DFT results

cubic zirconium nitride ZrN [Fm-3m], cleavage on the (110) plane, cleavage across an interplanar gap of 1.62 Å, exposing Zr and N atoms on each side
functional: PBEsol on rescaled r2SCAN geometries
remark: not checked against measurements; may be of another magnetic state
relaxed work of separation (both faces together, in the 1×1 cell): 5.90 J/m²
rigid work of separation (both faces together, unrelaxed): 6.33 J/m²
peak traction (in rigid separation, estimated at r2SCAN's peak opening): 42.0 GPa

hexagonal molybdenum telluride MoTe2 [P63/mmc], cleavage on the (0001) plane, 2H polytype, cleavage across the 3.52 Å gap between adjacent Te planes
functional: rev-vdW-DF2 on rescaled r2SCAN+rVV10 geometries
remark: not checked against measurements
relaxed work of separation (both faces together, in the 1×1 cell): 0.336 J/m²
rigid work of separation (both faces together, unrelaxed): 0.336 J/m²
peak traction (in rigid separation, estimated at r2SCAN+rVV10's peak opening): 1.42 GPa

cubic Mo [Im-3m], cleavage through a sheet of Sn on Mo sites in the (100) plane, Sn coverage 2.52 atoms nm⁻² or 1 per 4 primitive 1×1 cells, no net cell charge, cleavage through a 1.58 Å interlayer gap
functional: RPBE on rescaled r2SCAN geometries
remark: not checked against measurements; may be of another magnetic state
relaxed work of separation (both faces together): 4.82 J/m²

cubic aluminum antimonide AlSb [F-43m], cleavage on the (110) plane, cleavage across an interplanar gap of 2.18 Å, exposing Al and Sb atoms on each side
functional: r2SCAN+rVV10 on r2SCAN geometries
remark: not checked against measurements
relaxed work of separation (both faces together, in the 1×1 cell): 1.523 J/m²
rigid work of separation (both faces together, unrelaxed): 2.36 J/m²
peak traction (in rigid separation, estimated at r2SCAN's peak opening): 13.4 GPa

cubic gallium arsenide GaAs [F-43m], cleavage on the (111) plane, cut with steps, periodic cell with sides 8.02 and 8.02 Å and included angle 60°
functional: PBEsol on rescaled r2SCAN geometries
remark: not checked against measurements; may depend on the slab's thickness
relaxed work of separation (both faces together, for the lowest structure found in r2SCAN): 1.655 J/m²

hexagonal molybdenum phosphide MoP [P-6m2], cleavage on the (11-20) plane, WC-type structure, cut between atomic planes 1.62 Å apart, with Mo and P outermost on both sides, reconstructed in a cell of 3.18 × 11.21 Å
functional: r²SCAN
remark: not checked against measurements; r2SCAN probably overstates the clean faces' magnetism; may depend on the slab's thickness
relaxed work of separation (both faces together, for the lowest structure found in r2SCAN): 4.82 J/m²

hexagonal vanadium aluminum carbide V2AlC [P63/mmc], cleavage on the (0001) plane, MAX phase, separated at the V–Al interplanar gap (2.15 Å)
functional: PBEsol on rescaled r2SCAN geometries
remark: not checked against measurements; may be of another magnetic state
relaxed work of separation (both faces together, in the 1×1 cell): 5.04 J/m²
rigid work of separation (both faces together, unrelaxed): 5.13 J/m²
peak traction (in rigid separation, estimated at r2SCAN's peak opening): 30.8 GPa

tetragonal platinum silicide Pt2Si [I4/mmm], cleavage on the (001) plane, interlayer spacing 1.49 Å at the cut, Si termination on one face and Pt on the other
functional: r²SCAN
remark: not checked against measurements
relaxed work of separation (both faces together, in the 1×1 cell): 3.77 J/m²
rigid work of separation (both faces together, unrelaxed): 3.93 J/m²
peak traction (in rigid separation): 27.3 GPa
opening at the peak traction: 0.6 Å
rigid work of separation per broken bond: 0.64 eV

BaTiO3 [P4mm], cleavage on the (001) plane, tetragonal perovskite structure, cut between atomic planes 1.97 Å apart, with O outermost on one side and Ba on the other
functional: r2SCAN+rVV10 on r2SCAN geometries
remark: not checked against measurements; in r2SCAN the structure is unstable, or nearly so, even before it's strained; may depend on the slab's thickness
relaxed work of separation (both faces together, in the 1×1 cell): 3.10 J/m²
rigid work of separation (both faces together, unrelaxed): 3.51 J/m²

cubic Cu [Fm-3m], cleavage through a sheet of Ru on Cu sites in the (100) plane, Ru coverage 3.92 atoms nm⁻² or 1 per 4 primitive 1×1 cells, no net cell charge, cleavage through a 1.79 Å interlayer gap
functional: r2SCAN+rVV10 on r2SCAN geometries
remark: not checked against measurements
relaxed work of separation (both faces together): 4.39 J/m²

cubic zirconium carbide ZrC [Fm-3m], cleavage on the (210) plane, stepped cleavage surface, 4.71 Å × 10.54 Å surface cell
functional: PBEsol on rescaled r2SCAN geometries
remark: not checked against measurements
relaxed work of separation (both faces together, for the lowest structure found in r2SCAN): 5.05 J/m²

cubic tantalum nitride TaN [Fm-3m], cleavage on the (110) plane, a cut that shares one atomic plane's atoms between the two sides, with N outermost on one side and Ta on the other, reconstructed in a cell of 3.11 × 8.79 Å
functional: RPBE on rescaled r2SCAN geometries
remark: not checked against measurements; in r2SCAN the structure is unstable, or nearly so, even before it's strained; may depend on the slab's thickness; the clean faces are a reconstruction, which may need heat to form; the slab may have begun to change phase, so it may depend on the thickness; the slab has begun to turn into another phase
relaxed work of separation (both faces together, for the lowest structure found in r2SCAN): 1.147 J/m²

tetragonal intermetallic TiAl3 [I4/mmm], cleavage on the (101) plane, D0_22 structure, stepped cleavage in a 5.06 × 7.40 Å cell, γ = 73°
functional: r2SCAN+rVV10 on r2SCAN geometries
remark: not checked against measurements; r2SCAN probably overstates the clean faces' magnetism
relaxed work of separation (both faces together, for the lowest structure found in r2SCAN): 4.11 J/m²